r2SCAN+SOC gives the (110) surface of WMoPt4 (space group P4/mmm) (5.8 Å film) a WF of 5.15 eV.